Calculated properties

We ran DLPNO-CCSD(T)/CBS//B3LYP-D4 plus ωB97M-V/SMD solvation on the Ge-N bond-breaking reaction in wet etching of an oxidized germanium nitride surface (modeled as the cluster GeF3-NH2) by aqueous HF (3 additional explicit H₂O, etchant at 1 mol L⁻¹, associative reaction path) (remark: this method missed its lab check; no saddle was found, so a constrained structure stands in for it) and found that its Gibbs free energy of the first transition state (Ge-F bond formation and 2 H transfers) relative to the separated reactants at 25 °C is 33.5 kJ/mol.